Computed values

| formula | symmetry | case | functional | result |
|---|---|---|---|---|
| AlInN2 | Cm, No. 8 | under uniaxial strain of -0.75% in the [010] direction | PBEsol | longest distance from Al to its first shell of neighbours 1.960 Å; mean transverse strain 0.207 % |
| Al3CuPtTi | Amm2, No. 38 | under an applied pressure of 1.5 GPa | r2SCAN | longest distance from Al to its first shell of neighbours 2.833 Å; change in volume -0.995 % |
| Al2NAs | Pmn21, No. 31 | - | LDA | longest distance from Al to its first shell of neighbours 1.972 Å |
| AlGa5N6 | Cm, No. 8 | biaxial ε∥ = +1.6%, (001) plane | PBEsol | longest distance from Al to its first shell of neighbours 1.920 Å; strain normal to the (001) plane -1.214 % |
| AlNi2As | Pmc21, No. 26 | biaxial ε∥ = +1%, (100) plane | PBEsol | longest distance from Al to its first shell of neighbours 2.513 Å; strain normal to the (100) plane -1.143 % |
| Al5Ga3N8 | Cm, No. 8 | biaxial ε∥ = -1%, (001) plane | PBEsol | longest distance from Al to its first shell of neighbours 1.902 Å; strain normal to the (001) plane 0.684 % |
| AlGaIn2SbAs3 | Cm, No. 8 | under uniaxial strain of -3% in the [100] direction | PBEsol | longest distance from Al to its first shell of neighbours 2.542 Å; mean transverse strain 0.808 % |
| InAl4As4Sb | Imm2 | -1.2% uniaxial strain along [100] | LDA | longest distance from Al to its first shell of neighbours 2.608 Å; mean transverse strain 0.321 % |
| manganese aluminium boride MAB phase | - | under uniaxial strain of +1% in the [100] direction | PBE | longest distance from Al to its first shell of neighbours 2.274 Å; mean transverse strain -0.291 % |
| Al2GaP3 | C222, No. 21 | biaxial ε∥ = -3%, (010) plane | PBEsol | longest distance from Al to its first shell of neighbours 2.345 Å; strain normal to the (010) plane 2.901 % |
| Al11NiTa4 | C222, No. 21 | biaxial ε∥ = +2%, (001) plane | LDA | longest distance from Al to its first shell of neighbours 2.937 Å; strain normal to the (001) plane -0.570 % |
| AlGa7P3As5 | Pm, No. 6 | biaxial ε∥ = -2%, (001) plane | PBEsol | longest distance from Al to its first shell of neighbours 2.413 Å; strain normal to the (001) plane 0.972 % |